Simulation summary

## TaB3 in C2/m
BEEF-vdW results
calculated Eg: 0.00 eV